| Formula | Case | Functional | Remark | Closest bonding distance of adsorbate F to surface Ta [Å] |
|---|---|---|---|---|
| HF adsorbed on bare cubic TaN(100), distorted | coverage 0.65 per nm², reacted: split into F (on Ta) and H (on Ta), 1 F-H bond opened | vdW-DF2 | the thin slab distorts; the surface is metastable, as it has a lower form | 1.94 |